First-principles data

crystal & space group & method & volume per atom [Å³ per atom] \\
\hline
BaPd2GeAs & I4/mmm & GGA-PBEsol & 20.3 \\
In2Al3P4As & Imm2 & r²SCAN & 22.8 \\